Simulation summary

We ran PET-OMat-S+D3(BJ) (machine-learned potential) on a neutral H interstitial in Pb2AlNbO6 (space group Pm) (30-atom cell, from the pure elements) and found that its formation energy E_f is 0.8 eV.
We ran PBEsol on a (100)-oriented slab of niobium trialuminide (~8 Å thick, outermost Al replaced by Ni) and found that its mean distance to the closest neighbouring atom is 2.475 Å, its thickness d from the bottommost to the topmost atom is 5.500 Å and its separation between a replacement atom and the closest atom in the rest of the thin film is 2.435 Å.